Computed values

transition-state theory on HSE06-D3(BJ)//r2SCAN+rVV10 with a ωB97M-V cluster correction run on α-cristobalite SiO2(101) with a single-silanol density of 4.9 nm⁻², reaction O-H* + GeMe4 → O-GeMe3* + CH4 (first ligand exchange), cell area 1.63 nm² (remark: r2SCAN+rVV10 missed its lab check on barriers) finished: log10(k/s⁻¹) from the adsorbed state at 300 °C = -3.3, log10(k/s⁻¹) from the adsorbed state at 400 °C = -1.1
transition-state theory on rev-vdW-DF2//r2SCAN+rVV10 run on otherwise H-covered Si(001)-2×1, with its top two layers of Ge, reaction Cl* + H* → HCl(g) (recombinative desorption) at neighbouring atoms of two dimers in one row (Ge-Cl and Ge-H), 2.36 nm² supercell (remark: r2SCAN+rVV10 missed its lab check on barriers; the products lie above the transition state; the saddle may be that of another motion) finished: base-10 logarithm of the barrier-crossing rate constant in s⁻¹ at 400 °C = 1.8, base-10 logarithm of the barrier-crossing rate constant in s⁻¹ at 600 °C = 4.7, base-10 logarithm of the barrier-crossing rate constant in s⁻¹ at 800 °C = 6.6, base-10 logarithm of the barrier-crossing rate constant in s⁻¹ at 1000 °C = 7.9
transition-state theory on r2SCAN+rVV10 run on Si(110), with one H on each top Si atom, etch step (*Si)(*SiH)SiF2 + HF(g) + H2O(g) → (*SiH)SiF3 + *SiH + H2O(g) (HF breaking the Si-Si back bond, with H2O as the proton's relay; once the site has reacted with 1 HF), 1.25 nm² cell (remark: this method missed its lab check on barriers) finished: log10(k/s⁻¹) for barrier crossing from the adsorbed state at 25 °C = -2.3, log10(k/s⁻¹) for barrier crossing from the adsorbed state at 250 °C = 3.0, log10(k/s⁻¹) for barrier crossing from the adsorbed state at 600 °C = 5.8
transition-state theory on r2SCAN+rVV10 run on monoclinic ZrO2(-111) ALD starting surface with 4.5 bridging hydroxyls (OH) per nm², reaction O-H* + (O)2Zr(NMe2)2* → (O)3Zr(NMe2)* + HNMe2 (later ligand exchange; following O-H* + Zr(NMe2)4 → O-Zr(NMe2)3* + HNMe2 and then O-H* + O-Zr(NMe2)3* → (O)2Zr(NMe2)2* + HNMe2; the grafted Zr is bonded to four O of the surface), 1.33 nm² supercell (remark: this method missed its lab check on barriers; may be largely strain; the products lie above the transition state) finished: log₁₀ of the first-order rate constant for crossing the barrier from an intermediate, in s⁻¹, at 100 °C = 4.0, log₁₀ of the first-order rate constant for crossing the barrier from an intermediate, in s⁻¹, at 200 °C = 5.8, log₁₀ of the first-order rate constant for crossing the barrier from an intermediate, in s⁻¹, at 300 °C = 6.9, log₁₀ of the first-order rate constant for crossing the barrier from an intermediate, in s⁻¹, at 400 °C = 7.7
transition-state theory on r2SCAN+rVV10 run on NH2/H-terminated AlN(10-10), with one NH2 per surface Al and one H per surface N, reaction N-H* + MoO2Cl2 → N-MoO2Cl* + HCl (first ligand exchange), 0.93 nm² supercell (remark: this method missed its lab check on barriers; a lower path may exist; the products lie above the transition state) finished: log10(k/s⁻¹) from the adsorbed state at 100 °C = 6.1, log10(k/s⁻¹) from the adsorbed state at 200 °C = 7.6, log10(k/s⁻¹) from the adsorbed state at 300 °C = 8.5, log10(k/s⁻¹) from the adsorbed state at 400 °C = 9.2
transition-state theory on HSE06-D3(BJ)//r2SCAN+rVV10 run on hydroxylated rutile SnO2(110) with 4.7 terminal OH and 4.7 bridging OH per nm², reaction O-H* + InEt3 → O-InEt2* + C2H6 (first ligand exchange), 1.29 nm² supercell (remark: r2SCAN+rVV10 missed its lab check on barriers; a lower path may exist; other bonds change too; sensitive to the slab's thickness) finished: log10(k/s⁻¹) from the adsorbed state at 100 °C = 11.0, log10(k/s⁻¹) from the adsorbed state at 200 °C = 11.4, log10(k/s⁻¹) from the adsorbed state at 300 °C = 11.6, log10(k/s⁻¹) from the adsorbed state at 400 °C = 11.8
transition-state theory on r2SCAN+rVV10 run on clean (110) face of AlAs, reaction Al(CH3)3(g) → Al(CH3)2* + CH3* (dissociative adsorption; Al(CH3)2 goes to the As atom and CH3 to the Al atom) at two bonded surface atoms (bare Al and bare As), 1.36 nm² supercell (remark: this method missed its lab check on barriers) finished: log10(k/s⁻¹) from the adsorbed state at 400 °C = 11.5, log10(k/s⁻¹) from the adsorbed state at 550 °C = 12.0, log10(k/s⁻¹) from the adsorbed state at 700 °C = 12.3
transition-state theory on HSE06-D3(BJ)//r2SCAN+rVV10 run on otherwise adsorbate-free Ge(001)-(2×1), reaction H* + H* → H2(g) (recombinative desorption) at the two atoms of one dimer (Ge-H and Ge-H), 2.56 nm² supercell (remark: r2SCAN+rVV10 missed its lab check on barriers; a higher saddle may lie on the way; other bonds change too; the surface rearranged as it relaxed) finished: base-10 logarithm of the barrier-crossing rate constant in s⁻¹ at 300 °C = -3.0, base-10 logarithm of the barrier-crossing rate constant in s⁻¹ at 400 °C = -0.5, base-10 logarithm of the barrier-crossing rate constant in s⁻¹ at 500 °C = 1.3
transition-state theory on r2SCAN+rVV10 run on GaN(0001)-2x2 (N adatoms, otherwise H-covered), reaction CH3* + H* → CH4(g) (recombinative desorption) at an adatom and the nearest rest atom (N-CH3 and Ga-H), 1.05 nm² supercell (remark: this method missed its lab check on barriers; a spin crossing wasn't calculated; its electronic state is in doubt) finished: base-10 logarithm of the barrier-crossing rate constant in s⁻¹ at 700 °C = -2.9, base-10 logarithm of the barrier-crossing rate constant in s⁻¹ at 900 °C = 0.4, base-10 logarithm of the barrier-crossing rate constant in s⁻¹ at 1100 °C = 2.7
transition-state theory on RPBE//r2SCAN+rVV10 run on RuAl(110) with 4.0 Cl per nm² on the terrace, etch step *AlCl + *Cl → AlCl2(g) (the Al is an adatom, and takes Cl from the terrace), 1.00 nm² supercell (remark: not checked against measurements; its electronic state is in doubt; r2SCAN+rVV10's magnetism here may be an artefact; the products lie above the transition state) finished: log10 of the first-order rate constant k (s⁻¹) for crossing the barrier at 25 °C = 9.5, log10 of the first-order rate constant k (s⁻¹) for crossing the barrier at 250 °C = 11.0, log10 of the first-order rate constant k (s⁻¹) for crossing the barrier at 600 °C = 11.9
transition-state theory on rev-vdW-DF2//r2SCAN+rVV10 run on (10-10) face of β-Si3N4 bearing 4.5 NH2 and 4.5 NH per 100 Å², reaction NH2* + aniline → NHPh* + NH3 (surface group's replacement), cell area 1.32 nm² (remark: not checked against measurements) finished: log10(k/s⁻¹) from the adsorbed state at 100 °C = -8.7, log10(k/s⁻¹) from the adsorbed state at 200 °C = -4.1, log10(k/s⁻¹) from the adsorbed state at 300 °C = -1.1, log10(k/s⁻¹) from the adsorbed state at 400 °C = 1.0
transition-state theory on rev-vdW-DF2//r2SCAN+rVV10 run on bare monoclinic HfO2(-111), ligand transfer O* + BF3 → O-BF2* + F*, which hands F to a top Hf atom (originally bonded to 6 O), 1.31 nm² cell (remark: not checked against measurements; a higher saddle may lie on the way; the saddle covers only a later part of the step) finished: log10(k/s⁻¹) from the adsorbed state at 150 °C = 8.8, log10(k/s⁻¹) from the adsorbed state at 250 °C = 9.7, log10(k/s⁻¹) from the adsorbed state at 350 °C = 10.3